Calculated properties

We ran r²SCAN+D4 on CoTe2 [P-3m1] and found that its crystallographic density D_x is 7.70 g/cm3, its E_hull (compound itself excluded from the hull) is 21 meV/atom and its DOS at the Fermi level is 0.45 per eV per atom. Experiment gives CoTe2 (marcasite, Pnnm) a density of 8 g/cm³ (from X-ray cell).
We ran r²SCAN on the (001) surface of MoFe3Al6Si2 [P4/mmm] and found that its surface energy σ is 1.69 J/m^2.
When K₃Cu₃P₂ [R3̄m] (light: 638, lifetime: 1, gap: HSE06, bands: semilocal, shift: -0.3) is calculated with a photovoltaic cell's simulation (drift-diffusion from r²SCAN and HSE06, with an input set by hand) (remark: with an input set by hand), the power conversion efficiency under 638 nm laser illumination is 49.4 %, the open-circuit photovoltage under laser excitation at 638 nm is 1.28 V, the J_sc/P_in (638 nm laser) is 487 mA/W and the FF under 638 nm laser irradiation is 79 %.
When AgHf2O3(BO3) [Pc] is calculated with r²SCAN, the calculated lowest direct bandgap is 3.03 eV.
When the (213) surface plane of FePd₂Au [I4/mmm] is calculated with r²SCAN, the workfunction is 4.60 eV.
When Cd₄Sb₂O₉ [P3̄c1] is calculated with r²SCAN, the E_f is -1.44 eV/atom.
When Mg₃NiSb [P6₃/m] is calculated with r²SCAN+rVV10 (remark: the magnetic order is undecided), the largest atomic magnetic moment is 0.75 μ_B, the μ_0M_s is 0.00 T, the absolute DOS spin polarization at E_F is 0.00 % and the min(E_non-FM) − E_FM is 0.0 meV per magnetic atom.
When CaIn₂O₂ [Cm] is calculated with r²SCAN, the mean atomic volume is 16.8 Å^3/atom.
We ran r²SCAN on V₄CoGa₃ [P4̄m2] and found that its K_0 is 125 GPa.
We ran r²SCAN0 on LiAlH₄ [P2₁/c] and found that its magnetic moment is 0.00 μB per atom.
We ran HSE on MgB₂O₄ [Pccn] and found that its calculated lowest direct bandgap is 7.81 eV.
We ran r²SCAN on Fe₃IrCd [P4/mmm] and found that its largest atomic magnetic moment is 3.09 μ_B, its absolute DOS spin polarization at E_F is 32 % and its min(E_non-FM) − E_FM is 31 meV per magnetic atom.
When Ni₂CoSe₆ [Pbca] is calculated with r²SCAN, the mean atomic volume is 17.8 Å^3/atom.
When Mg₂CoO₄ [P4₁22] is calculated with r²SCAN+U, with HSE06's ε∞, the ε(0) is 8.9.
We ran r²SCAN on KNiSb [Cmcm] and found that its crystallographic density D_x is 4.62 g/cm3, its E_hull (compound itself excluded from the hull) is 154 meV/atom, its cohesive energy is 2.92 eV/atom and its DOS at the Fermi level is 0.33 per eV per atom.
When Ag3Cu2F9 [R-3c] is calculated with HSE, the calculated electronic band gap is 1.97 eV.